Calculated properties

## Si(001)-(2×1):H surface (termination intact outside the sites involved), band of the antisymmetric N-H stretch of NH2 bonded to Ge (one mode per cell) at the reacting site after the step NH3(g) → NH2* + H* (at the two atoms of one dimer (bare Ge and bare Ge)), computational cell 2.4 nm² in area
GGA-PBEsol results
remark: not checked against measurements; the product may have lower forms
infrared intensity (per cell, field normal to the surface): 0.0 km/mol